DFT-r2SCAN predicts that a neutral vacant Pt site in Rh<sub>3</sub>PtGa<sub>2</sub> (P2/m) (24-atom cell) has an average outward displacement of the defect's nearest neighbors of -0.037 Å and a maximum change in position of a host atom of 0.114 Å.
r2SCAN+D3(BJ)-ATM gives a Ba-for-Sr substitution (next to 10 Ag and 8 Zn) in Sr<sub>2</sub>Ag<sub>5</sub>Zn<sub>5</sub> (Pmmm) (1 in 4) a density of states within about 0.4 eV of the Fermi energy of 0.415 states/eV per atom.